According to r2SCAN+rVV10, a Nb cluster of 4 atoms on the Si(111) surface, each top Si site bearing a single CH₃ (most stable structure that is 3D or stands on the surface) has a shortest Nb-Nb bond length in the cluster of 2.49 Å, a shortest bond length to surface H of 2.42 Å, a cluster charge by Bader (QTAIM) partitioning of 0.33 e, a total Hirshfeld spin moment of the cluster of 0.0 μB and an adhesion energy of the cluster to the support, without cluster relaxation energy (positive = attractive) of 0.83 eV.